First-principles data

According to r2SCAN and r2SCAN+rVV10, MgHg2S3 (space group Cmc21) has an optical permittivity ε_opt of 6.28, an ionic contribution to the dielectric constant of 6.82, a refractive index of 2.51, a double refraction of 0.027, a R (below Eg) of 0.185 and an electronic polarisability of 22.4 Å³ per formula unit.

At the r2SCAN+U level, AlVW2O8 (space group P2/c, no. 13) (T = 600 K) shows a cutoff frequency for 50% of the phonon heat transport in 100 nm grains of 83 cm-1 and a cutoff frequency for 90% of the phonon heat transport in 100 nm grains of 291 cm-1.